We ran mBEEF on PbSi3Ge4 (R3m) and found that its density of states within about 0.2 eV of the Fermi energy is 0.107 states/eV per atom. We ran B3PW91 on Mo$_{3}$S$_{2}$SeTe$_{3}$ (Cm) (at 6 GPa) and found that its computed minimum direct band gap is 1.782 eV. When CuZn2Al (Pmm2) is calculated with PET-OMAD-S (machine-learned potential), the cell volume per atom is 13.5 A^3/atom. When N$_{6}$NbTiZr$_{4}$ (P3m1) is calculated with GGA-PBEsol, the density of states within about 0.4 eV of the Fermi energy is 0.354 states/eV per atom, the G$_{H}$ is 160.9 GPa, the aggregate Young's modulus Y (VRH) is 405.4 GPa, the elastic constant C$_{11}$ is 477.5 GPa, the elastic constant C$_{12}$ is 162.0 GPa and the elastic constant C$_{13}$ is 202.0 GPa. When HfNi$_{5}$ (Cmmm) ((100) biaxial strain, ε$_{∥}$ = +3%, ε$_{⊥}$ = 0) is calculated with r²SCAN, the wavenumber of the lowest-lying optical phonon at the Brillouin zone centre (negative if imaginary) is 120.3 cm^-1. We ran LDA+SOC on MnGa4 (Im-3m) (at 8 GPa) and found that its net magnetic moment μ is 0.00 μ_B/atom. We ran GGA-PBEsol on ScSe$_{2}$Zn (P4/mmm) (using the MgScSe$_{2}$ cell parameters) and found that its average nearest-neighbour interatomic distance is 2.705 Å and its mean distance d$_{avg}$ of the 6 nearest atoms from the Zn site is 2.717 Å. When GeSi$_{2}$ (Imma) ([010] axis strained uniaxially by -0.5%) is calculated with Tersoff (force field), the strain energy E$_{s}$ is 0.240 meV atom⁻¹ and the uniaxial stress (tension positive) is -0.727 GPa.